Calculated properties

At the GAM level, NiIr$_{4}$Y$_{5}$ (110) (space group P4/mmm) (d$_{slab}$ = 9.4 Å) shows an electronic DOS in a window of about ±0.2 eV centered on the Fermi energy of 0.651 states/eV per atom.
According to HSE06+D3(BJ), a 2D slab of nickel monoselenide (space group R$\bar{3}$m) (1L) has an electronic DOS in a window of about ±0.2 eV centered on the Fermi energy of 0.515 states/eV per atom.
At the HSE06 hybrid DFT level, calcium ruthenium trioxide (space group R$\bar{3}$c) shows an electronic DOS in a window of about ±0.2 eV centered on the Fermi energy of 0.189 states/eV per atom and a spin polarisation of the electronic states near the Fermi level of -100 %.
According to MS-B86bl, AgCoLa$_{2}$ (010) (space group P2$_{1}$/m) (d$_{slab}$ = 8.9 Å) has an electronic DOS in a window of about ±0.2 eV centered on the Fermi energy of 0.828 states/eV per atom.
According to mBEEF, Pt8Te (space group I4/mmm) has an electronic DOS in a window of about ±0.2 eV centered on the Fermi energy of 0.919 states/eV per atom.
According to r2SCAN+SOC, CaSr$_{6}$Ba$_{2}$ (space group C2/m) has an electronic DOS in a window of about ±0.2 eV centered on the Fermi energy of 1.288 states/eV per atom.
According to r2SCAN+SOC, MoW$_{4}$Ta$_{2}$ (010) (space group Cm) (d$_{slab}$ = 9.0 Å) has an electronic DOS in a window of about ±0.2 eV centered on the Fermi energy of 0.664 states/eV per atom.
At the r2SCAN meta-GGA level, diiron silicide (11$\bar{2}$0) (space group P$\bar{3}$m1) (d$_{slab}$ = 7.8 Å) shows an electronic DOS in a window of about ±0.2 eV centered on the Fermi energy of 0.731 states/eV per atom, a spin polarisation of the electronic states near the Fermi level of -33.54 % and a highest spin magnetic moment among all atomic sites of 2.813 Bohr magnetons.
According to GGA-PBEsol, the (110) surface of Ta5W4Pt (space group P4/mmm) (6.9 Å film) has an electronic DOS in a window of about ±0.2 eV centered on the Fermi energy of 0.947 states/eV per atom.
At the BEEF-vdW level, ScLa$_{2}$ (10$\bar{1}$0) (space group R32) (d$_{slab}$ = 3.6 Å) shows an electronic DOS in a window of about ±0.2 eV centered on the Fermi energy of 2.654 states/eV per atom.
At the optB88-vdW level, AlHf$_{2}$B$_{6}$ (10$\bar{1}$0) (space group P6/mmm) (d$_{slab}$ = 18.5 Å) shows an electronic DOS in a window of about ±0.2 eV centered on the Fermi energy of 0.244 states/eV per atom.
At the vdW-DF-C09 level, TiZrN (001) (space group C2/m) (d$_{slab}$ = 4.9 Å) shows an electronic DOS in a window of about ±0.2 eV centered on the Fermi energy of 1.247 states/eV per atom.
At the r2SCAN+SOC level, Ti4TaAl5 (space group P4/mmm) shows an electronic DOS in a window of about ±0.2 eV centered on the Fermi energy of 0.714 states/eV per atom.
At the vdW-DF-C09 level, CoFe$_{2}$Mn (11$\bar{2}$0) (space group P$\bar{6}$m2) (d$_{slab}$ = 4.9 Å) shows an electronic DOS in a window of about ±0.2 eV centered on the Fermi energy of 1.295 states/eV per atom, a spin polarisation of the electronic states near the Fermi level of -26.95 % and a highest spin magnetic moment among all atomic sites of 3.914 Bohr magnetons.
According to optB86b-vdW, Ir$_{2}$TaMg (110) (space group P4/mmm) (d$_{slab}$ = 8.5 Å) has an electronic DOS in a window of about ±0.2 eV centered on the Fermi energy of 0.609 states/eV per atom.
At the r2SCAN+SOC level, SnAuPd$_{3}$ (space group C2/c) shows an electronic DOS in a window of about ±0.2 eV centered on the Fermi energy of 0.400 states/eV per atom.